Computed values

formula & space group & system & theory & remark & result \\
\hline
beta-Y2Si2O7 & C2/m & (110) surface, 10.7 Å film & PBE & doubtful: it includes the strain energy of another functional's geometry & surface energy per unit area 0.90 J m⁻² \\
AsGa$_2$Sb & No. 8 & - & AM05 & - & mean atomic volume 26.2 A^3/atom \\